IrPd3 (space group C2/c), keeping the Pd3Ni lattice; DFT-PBEsol; average DOS within approximately ±0.2 eV of the Fermi level: 1.387 states/eV per atom
SeSn2Te3, 2D slab, keeping the W2SeTe3 lattice; DFT-PBEsol; average DOS within approximately ±0.2 eV of the Fermi level: 0.618 states/eV per atom
Co2O6SrZr (space group P4/mmm); revTPSS (remark: doubtful); average DOS within approximately ±0.2 eV of the Fermi level: 0.165 states/eV per atom
ZnGeAs2 (space group R3m); DFT-PBE; average DOS within approximately ±0.2 eV of the Fermi level: 0.175 states/eV per atom; average band velocity magnitude at E_F: 4.433 10⁵ m/s; total-energy difference E − E_I-42d: 57.81 meV atom⁻¹